First-principles data

At the DFT (PBEsol) level, LiAgCl2 (R-3m, #166) (-1% [0001] uniaxial strain) shows a direction-averaged hole mass m_h (harmonic mean) of 0.969 m0, an E(ε) − E(0) of 0.205 meV per atom and a σ_uniaxial (tensile > 0) of -0.324 GPa.
At the DFT-LDA level, MgGe2ZrO5 (P3m1, #156) (+1.5% (0001) biaxial strain) shows a direction-averaged hole mass m_h (harmonic mean) of 3.811 m0.
According to rev-vdW-DF2, HfZr2TiO8 (C222, #21) (-2% [100] uniaxial strain) (remark: doubtful) has a direction-averaged hole mass m_h (harmonic mean) of 2.970 m0.
According to GLLB-SC, kalsilite KAlSiO4 (P31c, #159) (-3% (0001) biaxial strain) has a direction-averaged hole mass m_h (harmonic mean) of 2.224 m0.
At the r2SCAN meta-GGA level, rutile HfO2 (P42/mnm) shows a direction-averaged hole mass m_h (harmonic mean) of 1.931 m0.
According to GLLB-SC, a sheet of SnPtS2Se2 (uniaxial strain ε_yy = +2%, y in-plane and ⊥ shortest lattice vector) has a direction-averaged hole mass m_h (harmonic mean) of 0.449 m0.
According to DFT (PBE), CuBF4 (Cmcm) (remark: doubtful) has a direction-averaged hole mass m_h (harmonic mean) of 8.003 m0.
According to r2SCAN meta-GGA, MgPb4S3Se2 (Cm, #8) (shear strain of +3% between the [001] and [010] directions) has a direction-averaged hole mass m_h (harmonic mean) of 0.232 m0, an E(ε) − E(0) of 2.792 meV per atom and a τ_shear of 1.127 GPa.
At the DFT-LDA level, MgZn2O3 (C2/m, #12) (-0.8% [100] uniaxial strain) (remark: doubtful) shows a direction-averaged hole mass m_h (harmonic mean) of 1.204 m0.
According to DFT-LDA, SnSiC2 (P63mc) has a direction-averaged hole mass m_h (harmonic mean) of 0.521 m0.
According to r2SCAN meta-GGA, LiBiHf2O6 (P4/mmm) (remark: doubtful) has a direction-averaged hole mass m_h (harmonic mean) of 1.690 m0.
At the DFT (PBE) level, CdZnS2 (R3m, #160) (shear strain of +1.12% between the [11-20] and [1-100] directions) shows a direction-averaged hole mass m_h (harmonic mean) of 0.384 m0, an E(ε) − E(0) of 0.227 meV per atom and a τ_shear of 0.287 GPa.
According to r2SCAN meta-GGA, SnPtS4 (P3m1) has a direction-averaged hole mass m_h (harmonic mean) of 1.312 m0.
According to mBJ, 39R-SiC (R3m, #160) (+4.5% (0001) biaxial strain) has a direction-averaged hole mass m_h (harmonic mean) of 0.528 m0. Experimentally, SiC (6H, P63mc) has a hole mass of 1 m_e (p-type, Hall measurements).
According to DFT (PBE), Hf2ZrSiO8 (Amm2, #38) (remark: doubtful) has a direction-averaged hole mass m_h (harmonic mean) of 4.669 m0.
According to PBE+D3, Sn3SiC4 (P-43m, #215) ((001) in-plane biaxial strain of +1.6%, no out-of-plane cell relaxation) has a direction-averaged hole mass m_h (harmonic mean) of 0.513 m0, an E(ε) − E(0) of 7.475 meV per atom and a direction-averaged in-plane stress σ_ip (positive for tension) of 4.898 GPa.